First-principles data

As substituting for Si at the Σ9 (221)[1-10] symmetric tilt grain boundary in diamond-cubic Si (most stable site, charge 0, one solute atom per 1.33 nm²) was studied in r²SCAN (remark: a carrier is delocalized, so it depends on the cell's size), where its smallest As-Si spacing around the As solute equals 2.37 Å, its net Bader charge of the As solute equals -1.26 e and its site volume of the As solute from Voronoi tessellation equals 20.4 Å³.